First-principles data

With HISS, we obtain for oxygen vacancy with 2 incorporated hydrogen atoms near the interface of amorphous La2O3 on amorphous SiO2 (0.5 Å into the amorphous La2O3 from interface 1) (remark: one site in one model; the passivant doesn't stay bonded at the defect; includes a wider rearrangement of the stack; an unsure charge correction; the same calculation in HSE06 missed its lab check) a +4/+2 CTL referenced to the VBM of amorphous La2O3 of 2.92 eV.